SrBaZr₂O₆ (#123), +1.5% strain along the [100] axis, no transverse cell relaxation by r2SCAN => mean distance to the nearest neighbour 2.261 Å, shortest distance from Ba to its first shell of neighbours 2.977 Å, longest distance from Ba to its first shell of neighbours 3.012 Å
NbCrCN (#156), at the lattice parameters of NbWCN by PBE (remark: doubtful) => mean distance to the nearest neighbour 2.172 Å, mean distance from the Cr site to its 6 nearest neighbours 2.143 Å
Mg3Cd2O5 (Immm), +3% biaxial strain in the (001) plane, other dimensions held by PBEsol => mean distance to the nearest neighbour 2.186 Å, shortest distance from Cd to its first shell of neighbours 2.291 Å, longest distance from Cd to its first shell of neighbours 2.422 Å
Na₂Ga₂Se₃Te (#156), at the lattice parameters of In₂Ga₂Se₃Te by r2SCAN+D3(BJ) => mean distance to the nearest neighbour 2.656 Å, mean distance from the Na site to its 4 nearest neighbours 2.906 Å
HfTiSi₂ (#26), +4.5% biaxial strain in (001), no Poisson relaxation by LDA => mean distance to the nearest neighbour 2.591 Å, shortest distance from Hf to its first shell of neighbours 2.692 Å, longest distance from Hf to its first shell of neighbours 2.953 Å
Cd3B2Pb3C2 (P-6m2), on the lattice of Cd3B2Sn3C2 by PBE => mean distance to the nearest neighbour 2.351 Å, mean distance from the Pb site to its first shell of neighbours 2.414 Å
ZnMn2Te4 (Fd-3m), +1.5% biaxial strain in the (111) plane, other dimensions held by PBE => mean distance to the nearest neighbour 2.727 Å, shortest distance from Zn to its first shell of neighbours 2.693 Å, longest distance from Zn to its first shell of neighbours 2.702 Å
Ru5Co2MnNi2 (P4/mmm), on the lattice of Fe5Co2MnNi2 by PBEsol => mean distance to the nearest neighbour 2.413 Å, mean distance from the Ru site to its 14 nearest neighbours 2.585 Å
Ba₂SnTiO₆ (#166), at the lattice parameters of Pb₂SnTiO₆ by PBE => mean distance to the nearest neighbour 2.172 Å, mean distance from the Ba site to its 3 nearest neighbours 2.872 Å
In₃Al₂P₃As₂ (#8), +1.5% biaxial strain in (001), no Poisson relaxation by PBEsol => mean distance to the nearest neighbour 2.466 Å, shortest distance from Al to its first shell of neighbours 2.390 Å, longest distance from Al to its first shell of neighbours 2.483 Å
PbHf₂SiO₈ (#44), at the lattice parameters of SnHf₂SiO₈ by PBEsol => mean distance to the nearest neighbour 1.895 Å, mean distance from the Pb site to its 6 nearest neighbours 2.134 Å
OsS₂ (#205), at the lattice parameters of FeS₂ by PBE => mean distance to the nearest neighbour 2.175 Å, mean distance from the Os site to its 6 nearest neighbours 2.260 Å
La₂YAl₃O₉ (#164), +1.6% strain along the [112̄0] axis, no transverse cell relaxation by r2SCAN => mean distance to the nearest neighbour 2.032 Å, shortest distance from O to its first shell of neighbours 1.876 Å, longest distance from O to its first shell of neighbours 1.895 Å
MoW₃S₈ (#44), -3% biaxial strain in (010), no Poisson relaxation by PBE+D3(BJ) => mean distance to the nearest neighbour 2.386 Å, shortest distance from Mo to its first shell of neighbours 2.381 Å, longest distance from Mo to its first shell of neighbours 2.385 Å
ZrHfP₂Cl₂, 2D sheet by r2SCAN => mean distance to the nearest neighbour 2.569 Å, height between the outermost atoms 3.011 Å, lattice constant a 3.707 Å, lattice constant b 6.423 Å, mean distance from the Hf site to its 6 nearest neighbours 2.608 Å
SnSiGe₂ (#160), +2% biaxial strain in (101̄0), no Poisson relaxation by PBEsol => mean distance to the nearest neighbour 2.492 Å, shortest distance from Ge to its first shell of neighbours 2.430 Å, longest distance from Ge to its first shell of neighbours 2.692 Å
Ba2BiTaO6 (R-3), +1.6% biaxial strain in the (0001) plane, other dimensions held by PBEsol => mean distance to the nearest neighbour 2.187 Å, shortest distance from Bi to its first shell of neighbours 2.369 Å, longest distance from Bi to its first shell of neighbours 2.369 Å
ReSTe, 2D sheet, at the lattice parameters of WSTe by PBEsol => mean distance to the nearest neighbour 2.497 Å, height between the outermost atoms 3.381 Å, mean distance from the Re site to its 6 nearest neighbours 2.565 Å
Ta₂WMoSe₈ (#25), +3.6% biaxial strain in (010), no Poisson relaxation by PBE+D3(BJ) => mean distance to the nearest neighbour 2.577 Å, shortest distance from Ta to its first shell of neighbours 2.597 Å, longest distance from Ta to its first shell of neighbours 2.619 Å
Fe₃SSe₂ (#129), +1.6% biaxial strain in (001), no Poisson relaxation by rev-vdW-DF2 => mean distance to the nearest neighbour 2.236 Å, shortest distance from Fe to its first shell of neighbours 2.164 Å, longest distance from Fe to its first shell of neighbours 2.605 Å
In5As4Sb (I-4m2), +1.5% shear strain between [100] and [001] by PBEsol => mean distance to the nearest neighbour 2.657 Å, shortest distance from Sb to its first shell of neighbours 2.770 Å, longest distance from Sb to its first shell of neighbours 2.784 Å
SbSeI (#62), +2.4% biaxial strain in (100), no Poisson relaxation by PBE+D3(BJ) => mean distance to the nearest neighbour 2.820 Å, shortest distance from Sb to its first shell of neighbours 2.647 Å, longest distance from Sb to its first shell of neighbours 3.165 Å
PbSrHf₂O₆ (#38), at the lattice parameters of BaSrHf₂O₆ by LDA => mean distance to the nearest neighbour 2.116 Å, mean distance from the Pb site to its 12 nearest neighbours 2.934 Å
β-tridymite SiO₂ (#194), applied [0001]–[11̄00] shear of +0.75% by PBE => mean distance to the nearest neighbour 1.616 Å, shortest distance from Si to its first shell of neighbours 1.615 Å, longest distance from Si to its first shell of neighbours 1.617 Å
CaCu2O4 (I41/a), -4.5% biaxial strain in the (001) plane, other dimensions held by r2SCAN => mean distance to the nearest neighbour 1.886 Å, shortest distance from Ca to its first shell of neighbours 2.346 Å, longest distance from Ca to its first shell of neighbours 2.361 Å
BaSrF₂Cl₂ (#74), +1% strain along the [010] axis, no transverse cell relaxation by PBE => mean distance to the nearest neighbour 2.774 Å, shortest distance from Ba to its first shell of neighbours 2.686 Å, longest distance from Ba to its first shell of neighbours 2.686 Å
CrNb₂S₆, 2D sheet by PBEsol => mean distance to the nearest neighbour 2.371 Å, height between the outermost atoms 3.639 Å, lattice constant a 3.204 Å, lattice constant b 17.89 Å, mean distance from the Cr site to its 4 nearest neighbours 2.292 Å
W₂S₃Se, 2D sheet, in-plane strain: +1%, biaxial by PBE => mean distance to the nearest neighbour 2.445 Å, height between the outermost atoms 3.279 Å, shortest distance from W to its first shell of neighbours 2.418 Å, longest distance from W to its first shell of neighbours 2.554 Å
Zr₂SSe₃, 2D sheet by PBE+D3(BJ) => mean distance to the nearest neighbour 2.617 Å, height between the outermost atoms 9.170 Å, lattice constant a 3.714 Å, lattice constant b 6.427 Å, mean distance from the Zr site to its 6 nearest neighbours 2.653 Å
CdHgZn6S8 (P3m1), +2.25% shear strain between [11-20] and [1-100] by PBEsol => mean distance to the nearest neighbour 2.351 Å, shortest distance from Cd to its first shell of neighbours 2.470 Å, longest distance from Cd to its first shell of neighbours 2.493 Å
HfTiTa₂Nb₂C₆ (#156), +2.4% strain along the [0001] axis, no transverse cell relaxation by PBEsol => mean distance to the nearest neighbour 2.231 Å, shortest distance from Nb to its first shell of neighbours 2.240 Å, longest distance from Nb to its first shell of neighbours 2.251 Å
GaAlNAs (P3m1), +3% shear strain between [0001] and [1-100] by PBE => mean distance to the nearest neighbour 2.075 Å, shortest distance from As to its first shell of neighbours 2.365 Å, longest distance from As to its first shell of neighbours 2.475 Å